{"compound": "Co2Mo5W", "space_group": "P-4m2", "method": "SevenNet-0 (machine-learned potential)", "shear modulus (Hill average) [GPa]": 71.49, "Young's modulus (Hill average) [GPa]": 197.8, "highest zone-centre vibration of the computed cell [cm⁻¹]": 290.5, "energy of mixing from Mo3Co and W3Co in the Pm-3n structure [meV/atom]": -15.04, "Poisson's ratio (Hill average)": 0.383, "longitudinal speed of sound in a polycrystal [km/s]": 5.872}
{"compound": "BaFGeSc", "space_group": "P4/nmm", "system": "+1% biaxial strain in the (110) plane", "method": "WC", "energy relative to the unstrained cell [meV/atom]": 1.092, "mean in-plane stress, positive in tension [GPa]": 0.799}
{"compound": "O12PbSr4Zr3", "space_group": "P-1", "method": "HSE06", "remark": "doubtful: it includes the strain energy of another functional's geometry", "energy of mixing from SrZrO3 and SrPbO3 in the Pnma structure [meV/atom]": 0.244}
{"compound": "Mg7Zn", "space_group": "Fm-3m", "method": "r²SCAN", "density [g/cm³]": 2.284, "mean distance to the nearest neighbour [Å]": 3.116, "lattice constant a [Å]": 8.815, "mean distance from the Zn site to its 12 nearest neighbours [Å]": 3.116}
{"compound": "PbS2Se2Sn2Zn", "space_group": "Cm", "method": "LDA", "hole mass (harmonic mean over directions) [m_e]": 0.237, "energy of mixing from PbSn2ZnS4 and PbSn2ZnSe4 in the Cm structure [meV/atom]": 7.587}
{"compound": "Br6Tl2Zr", "space_group": "R-3", "method": "HSE06+BSE", "binding energy of the lowest direct exciton [eV]": 0.857, "energy of the lowest bright exciton [eV]": 2.979, "refractive index at 589 nm with excitons": 2.448}
{"compound": "AlAsCa4", "space_group": "P4/mmm", "method": "PBEsol", "bulk modulus [GPa]": 33}
{"compound": "IN3Rb2", "space_group": "P4/mbm", "method": "rMS-RPBEl", "volume [Å³ per atom]": 31.2}